Calculations on gamma-Ti3O5 ([010]–[100] shear strain: +3%) with MACE-MPA-0 (machine-learned potential) yield a ΔE vs. the undeformed cell of 1.674 meV atom⁻¹ and a τ of 1.671 GPa.

Calculations on C6H9N3S2 [#4] (1.5 GPa) with PBEsol+D3(BJ) yield a calculated E_gap of 1.8 eV.

With PET-MAD-S 1.6 (machine-learned potential), we obtain for KCuS [#63] a softest optical mode frequency at q = 0 (negative if unstable) of 63.45 cm^-1.

Calculations on Mg6GeO8 [Fm-3m] with MACE-MPA-0 (machine-learned potential) yield a longitudinal sound velocity v_l (polycrystalline) of 8.284 km s⁻¹, a speed of sound (shear waves, polycrystal) of 5.020 km s⁻¹ and a Debye characteristic temperature from elastic data of 761.7 K.